Calculated properties

At the DFT (PBE) level, the (11-20) RhCu surface (No. 187) (8.0-Å-thick slab) shows an average nearest-neighbour interatomic distance of 2.531 Å, a film thickness t from the outermost nuclear positions of 6.541 Å and a shortest nearest-neighbor distance of 2.495 Å.
At the DFT (PBE) level, the (11-20) CdHgTe2 surface (No. 156) (4.7-Å-thick slab) shows an average nearest-neighbour interatomic distance of 2.771 Å, a film thickness t from the outermost nuclear positions of 2.816 Å and a shortest nearest-neighbor distance of 2.771 Å.
According to DFT-LDA, the (010) surface of Si2GeN4 (P21/m) (5.9 Å film) has an average nearest-neighbour interatomic distance of 1.679 Å, a film thickness t from the outermost nuclear positions of 4.911 Å and a shortest nearest-neighbor distance of 1.602 Å.
At the r2SCAN meta-GGA level, the (100) Zn5S2Se2Te surface (No. 44) (4.0-Å-thick slab) shows an average nearest-neighbour interatomic distance of 2.328 Å, a film thickness t from the outermost nuclear positions of 3.744 Å and a shortest nearest-neighbor distance of 2.238 Å.
At the DFT (PBE) level, the (10-10) surface of Hf2S (P63/mmc) (11.7 Å film) shows an average nearest-neighbour interatomic distance of 2.586 Å, a film thickness t from the outermost nuclear positions of 10.51 Å and a shortest nearest-neighbor distance of 2.524 Å.
At the DFT (PBE) level, the (010) surface of CoNiGeSi (Pmc21) (5.9 Å film) shows an average nearest-neighbour interatomic distance of 2.268 Å, a film thickness t from the outermost nuclear positions of 4.546 Å and a shortest nearest-neighbor distance of 2.233 Å.
At the PBE+D3(BJ) level, an atomically thin sheet of MoReS4 (No. 6) (2 monolayers) shows an average nearest-neighbour interatomic distance of 2.388 Å, a vertical distance between the top and bottom atoms of 9.320 Å and an average interlayer spacing of 6.030 Å.
According to DFT (PBE), the (110) zinc(II) oxide surface (No. 216) (9.8-Å-thick slab) has an average nearest-neighbour interatomic distance of 1.952 Å, a film thickness t from the outermost nuclear positions of 8.197 Å and a shortest nearest-neighbor distance of 1.879 Å.
At the DFT (PBE) level, a (111) surface slab of cadmium(II) fluoride (≈10 Å thick, F → Br substitution at the outermost F sites) shows an average nearest-neighbour interatomic distance of 2.457 Å, a vertical distance between the top and bottom atoms of 9.631 Å and a nearest-neighbor distance between a substituted site and the rest of the film of 2.763 Å.
According to PBE+D3(BJ), an atomically thin sheet of In2SeS (No. 156) (3 monolayers) has an average nearest-neighbour interatomic distance of 2.593 Å, a vertical distance between the top and bottom atoms of 21.59 Å and an average interlayer spacing of 8.162 Å.
According to PBE+D3(BJ), a sheet of BiSbSe2Te (R3m) (1 layer) has an average nearest-neighbour interatomic distance of 2.899 Å, a vertical distance between the top and bottom atoms of 7.260 Å and a lattice parameter a of 4.138 Å.
At the DFT-LDA level, the (010) titanium monosilicide surface (No. 65) (8.1-Å-thick slab) shows an average nearest-neighbour interatomic distance of 2.601 Å, a film thickness t from the outermost nuclear positions of 6.082 Å and a shortest nearest-neighbor distance of 2.600 Å.
At the DFT (PBEsol) level, a (010) surface slab of Th2SiGe (thickness t ≈ 12 Å (ordered-cell indices), Sc substitution at the outermost Th sites) shows an average nearest-neighbour interatomic distance of 2.808 Å, a vertical distance between the top and bottom atoms of 10.09 Å and a nearest-neighbor distance between a substituted site and the rest of the film of 2.696 Å.
According to PBE+D3(BJ), an atomically thin sheet of 4Ha-niobium diselenide (2 monolayers) has an average nearest-neighbour interatomic distance of 2.595 Å, a vertical distance between the top and bottom atoms of 9.509 Å and an average interlayer spacing of 6.131 Å.
At the DFT (PBE) level, the (001) rock-salt yttrium monoxide surface (14.5-Å-thick slab) shows an average nearest-neighbour interatomic distance of 2.353 Å, a film thickness t from the outermost nuclear positions of 12.10 Å and a shortest nearest-neighbor distance of 2.270 Å.
At the PBE+D3(BJ) level, an atomically thin sheet of MgPbO2 (No. 99) (1L) shows an average nearest-neighbour interatomic distance of 2.096 Å, a vertical distance between the top and bottom atoms of 1.572 Å and a lattice parameter a of 3.973 Å.